First-principles data

β-Si3N4(0001) termination carrying 6.0 NH2 + 6.0 NH per nm², N atom (in BCl2H5HfN3; bonded to 2 H and Hf) of the adsorbed product of the step Hf-N-H* + BCl3 → Hf-N-BCl2* + HCl (earlier: HfCl4 binds at N-H and loses Cl as HCl, then NH3 replaces the grafted group's Cl with NH2, releasing HCl (three times)), adsorbate coverage of 0.67 per nm²; PBEsol ΔSCF on r2SCAN+rVV10 geometries (remark: not checked against measurements; the product may have lower forms); ΔEB(N 1s) relative to N bound to 3 H in NH3(g) -4.60 eV
α-cristobalite SiO2(101) slab with single (Q3) silanols at a coverage of 4.9 nm⁻², N atom (in C4H12N, which has no bond to the surface; bonded to 2 H and 2 C; donating 2 H bonds to O) of reacted HNEt2 (turned into C4H12N (with H from the slab, with no bond to the surface)), adsorbate coverage of 0.61 per nm²; r2SCAN ΔSCF on r2SCAN+rVV10 geometries (remark: not checked against measurements; other products may be lower); core-level N 1s binding-energy shift (relative to N bonded to H and 2 C in gaseous HNEt2) 2.29 eV; initial-state part of the N 1s shift (relative to N bonded to H and 2 C in gaseous HNEt2) 3.18 eV; final-state (screening) part of the N 1s shift (relative to N bonded to H and 2 C in gaseous HNEt2) -0.89 eV